PBEsol run on In1 O3 Sc1 (R-3) finished: energy relative to the R3c order = -11.68 meV/atom
LDA run on Al1 Ga1 O3 (R3) (remark: doubtful: it includes the strain energy of another functional's geometry) finished: energy relative to the R3c order = 6.733 meV/atom